| crystal | symmetry | system | method | E(ε) − E(0) [meV per atom] | mean in-plane normal stress in the tension-positive convention [GPa] |
|---|---|---|---|---|---|
| AlFeH6Na | No. 149 | -0.75% equibiaxial strain in (0001) | PET-MAD-S 1.6 (machine-learned potential) | 0.577 | -1.409 |
| cesium iodate (CsIO3) | No. 160 | (0001) plane strained biaxially by -2.4%, remaining dimensions unchanged | r2SCAN meta-GGA | 5.980 | -1.787 |